Compound & Space group & Case & Functional & Strain normal to the (0001) plane [%] \\
\hline
NbMo3S4Se4 & P3m1 & +3% biaxial strain in the (0001) plane & PBE+D3(BJ) & -1.079 \\
delta-MoN & P63mc & -0.75% biaxial strain in the (0001) plane & DFT (PBE) & 0.439 \\
hexagonal manganese boride MnB2 & P6/mmm & (0001)-plane biaxial strain: +2.25% & DFT (PBEsol) & -1.678 \\
rhombohedral gallium aluminum indium oxide Ga2AlInO6 & R3 & (0001)-plane biaxial strain: -2% & DFT (PBE) & 1.468 \\
trigonal InGaPSb & P3m1 & (0001)-plane biaxial strain: -1.6% & DFT (PBE) & 0.847 \\
rhombohedral Hf4ZrCN4 & R3m & (0001)-plane biaxial strain: -1% & DFT (PBE) & 0.817 \\
trigonal Mo4SSe3Te4 & P3m1 & (0001)-plane biaxial strain: +1.6% & PBE+D3(BJ) & -0.661 \\
tsumoite (BiTe) & - & (0001)-plane biaxial strain: +1.6% & PBE+D3(BJ) & -1.791 \\
rhombohedral iron scandium indium sulfide Fe2ScIn3S8 & R-3m & (0001)-plane biaxial strain: -0.75% & DFT (PBE) & 0.649 \\
ZnRuP2 & R3m & +1.6% biaxial strain in the (0001) plane & DFT (PBEsol) & -1.694 \\
trigonal GaAlNAs & P3m1 & (0001)-plane biaxial strain: -2% & DFT (r2SCAN) & 0.972 \\
Fe2Ni & P-3m1 & -2% biaxial strain in the (0001) plane & DFT (PBE) & 1.066 \\
rhombohedral vanadium bismuth antimonide V3BiSb & R-3m & (0001)-plane biaxial strain: -0.5% & DFT (r2SCAN) & 0.352 \\
trigonal Sn2SiGe3 & P3m1 & (0001)-plane biaxial strain: +1% & DFT (PBEsol) & -0.463 \\
Cd2Zn3S3Se2 & R3m & -0.8% biaxial strain in the (0001) plane & DFT (LDA) & 0.602 \\
trigonal tin platinum sulfide SnPt2S6 & P-31m & (0001)-plane biaxial strain: -1% & PBE+D3(BJ) & 1.424 \\